DFT results

r²SCAN run on 3C-silicon carbide, boron in an interstitial position, charge state +3 finished: separation between the boron atom and each of its 4 nearest carbon atoms = 1.74 Å, stretching force constant between boron and each of its 4 nearest carbon atoms = 1.8 eV/Å², separation between the boron atom and each of its 6 nearest silicon atoms = 2.31 Å, stretching force constant between boron and each of its 6 nearest silicon atoms = 5.4 eV/Å²